Calculated properties

With r²SCAN, we obtain for Ga₂RhV [Fm3̄m, cubic] an absorption of a small sphere in water (400 to 700 nm) of 15 μm²/μm³ and an absorption of a small sphere in water (700 to 1350 nm) of 9.9 μm²/μm³.